Simulation summary

Formula; Space group; System; Method; Result
triclinic Mo₂TcSe₄; P1̄, no. 2; -; r²SCAN+rVV10; net spin moment 0.0 μ_B/atom
tetragonal Sr₅Sn₃; I4/mcm, no. 140; -; r²SCAN; "width of the photon-energy interval showing hyperbolic behaviour 0.00 eV; C* (CIE L*C*h) 1; lightness in CIE L*a*b* colour space 77; a* -1; yellowness (b*) 0.0; solar absorptance of a flat surface 56 %"
K3AlO3; C2/m; -; DD-r²SCANH; E_g^dir − E_g (DD-r2SCANH) 0.01 eV
cubic Lu₆Mn₂₃; Fm3̄m, no. 225; (111) surface plane; r²SCAN; surface energy per unit area 1.7 J/m^2